hydroxylated m-HfO2(-111) slab with 2.3 singly coordinated and 2.3 bridge-bonded OH groups per nm² of surface, surface O atom (bonded to Hf, and to Ga of the adsorbate; accepting an H bond from O; level with the adsorbate-free surface's top heavy atom) beside the adsorbed product of the step O-H* + Ga(NMe2)3 → O-Ga(NMe2)2* + HNMe2, surface coverage 0.76 nm⁻² | r2SCAN+rVV10 (remark: the product may have lower forms) | internuclear distance of the oxygen-hafnium bond: 2.01 Å | bond length between surface O and adsorbate Ga: 1.82 Å | r(H···A) as hydrogen-bond acceptor from O–H: 1.89 Å